Rh₄Pt₅Zn(101) slab in P4/mmm, film 10.8 angstroms in thickness by GGA-PBEsol → surface energy γ 2.36 J m-2
TaMo₅(112̄0) slab in P3̄m1, film 6.7 angstroms in thickness by PET-MAD-S 1.6 (machine-learned potential) → surface energy γ 2.98 J m-2
Co4Ga3Al in P4/mmm, (110) surface, 4.0 Å film by LDA (remark: doubtful: it includes the strain energy of another functional's geometry) → surface energy γ 2.32 J m-2
LaPtAuSi₂(100) slab in P4/nmm, film 10.8 angstroms in thickness by HISS+SOC (remark: doubtful: it includes the strain energy of another functional's geometry) → surface energy γ 1.50 J m-2
Ti₃Ga(001) slab in Pmmn, film 10.2 angstroms in thickness by GGA-PBEsol → surface energy γ 1.97 J m-2
Ni2Ge3O8 in C2/m, (100) surface, 9.4 Å film by r2SCAN+rVV10 (remark: doubtful: it includes the strain energy of another functional's geometry) → surface energy γ 0.82 J m-2
Ni₂AgIn₂(112̄0) slab in P3̄m1, film 8.6 angstroms in thickness by HSE (remark: doubtful: it includes the strain energy of another functional's geometry) → surface energy γ 1.03 J m-2
Ca₂Pd₃(100) slab in P4/mbm, film 3.5 angstroms in thickness by HSE (remark: doubtful: it includes the strain energy of another functional's geometry) → surface energy γ 0.89 J m-2
HfN (hafnium(III) nitride) in P6₃/mmc, (101̄0)-oriented surface, film 5.4 angstroms in thickness by SevenNet-0 (machine-learned potential) → surface energy γ 1.85 J m-2
InGa₃(100) slab in I4/mmm, film 8.1 angstroms in thickness by GGA-PBEsol → surface energy γ 0.61 J m-2
InGa2AlP4 in P3m1, (11-20) surface, 7.8 Å film by PET-OMat-S+D3(BJ) (machine-learned potential) → surface energy γ 0.86 J m-2
NbCo₂Al₃(110) slab in P4/mmm, film 8.0 angstroms in thickness by SevenNet-l3i5 (machine-learned potential) → surface energy γ 1.84 J m-2
δ-lithium metaaluminate(110) slab, film 8.2 angstroms in thickness by MACE-MPA-0 (machine-learned potential) → surface energy γ 1.72 J m-2
Mg₅La₂Y(110) slab in I4/mmm, film 5.2 angstroms in thickness by GGA-PBEsol → surface energy γ 0.85 J m-2
In3Sn in I4/mmm, (100) surface, 7.0 Å film by HISS (remark: doubtful: it includes the strain energy of another functional's geometry) → surface energy γ 0.40 J m-2
Y₄AuAl₃(110) slab in P4/mmm, film 10.1 angstroms in thickness by TM (remark: doubtful: it includes the strain energy of another functional's geometry) → surface energy γ 1.32 J m-2
TaW₂Mo(010) slab in Imm2, film 4.5 angstroms in thickness by HSE (remark: doubtful: it includes the strain energy of another functional's geometry) → surface energy γ 3.34 J m-2
Sc3BiTe2 in Immm, (001) surface, 12.4 Å film by r2SCAN+SOC (remark: doubtful: it includes the strain energy of another functional's geometry) → surface energy γ 0.71 J m-2
Li₂CaI₄(110) slab in C2/m, film 17.3 angstroms in thickness by LAK (remark: doubtful: it includes the strain energy of another functional's geometry) → surface energy γ 0.23 J m-2
Hf₄C₂SiGe(112̄0) slab in P6̄m2, film 6.5 angstroms in thickness by MACE-MPA-0 (machine-learned potential) → surface energy γ 1.93 J m-2
GaAl3BAs5 in R3m, (11-20) surface, 7.8 Å film by r2SCAN+D4 → surface energy γ 0.79 J m-2
Pb₂SnS₂Te(101̄0) slab in P3̄m1, film 14.8 angstroms in thickness by PET-OMat-S (machine-learned potential) → surface energy γ 0.22 J m-2
CoPt₂Ni₃(101̄0) slab in P3̄m1, film 9.1 angstroms in thickness by SevenNet-0 (machine-learned potential) → surface energy γ 1.66 J m-2
Ti8Ta in I4/mmm, (110) surface, 18.4 Å film by EAM (force field) → surface energy γ 1.28 J m-2
Co₂AgSn₄(101̄1) slab in R3̄m, film 7.1 angstroms in thickness by r²SCAN → surface energy γ 0.92 J m-2
La₂FeCoCGe₂(010) slab in Cm, film 10.1 angstroms in thickness by PET-OMat-S (machine-learned potential) → surface energy γ 1.41 J m-2
Pt8Pd in I4/mmm, (110) surface, 17.6 Å film by GGA-PBEsol → surface energy γ 2.26 J m-2
Rh₅Pd(101) slab in P4/mmm, film 10.4 angstroms in thickness by HSE (remark: doubtful: it includes the strain energy of another functional's geometry) → surface energy γ 2.32 J m-2
MgPd₃P(010) slab in P2₁/m, film 7.8 angstroms in thickness by r²SCAN → surface energy γ 1.10 J m-2
Rh₄NiZn(100) slab in C2/m, film 13.0 angstroms in thickness by r²SCAN → surface energy γ 1.89 J m-2
PuPt(001) slab in Cmcm, film 17.0 angstroms in thickness by GGA-PBEsol → surface energy γ 1.41 J m-2
AgCu₃Al₂(112̄0) slab in P3m1, film 5.5 angstroms in thickness by PET-OMAD-S (machine-learned potential) → surface energy γ 1.32 J m-2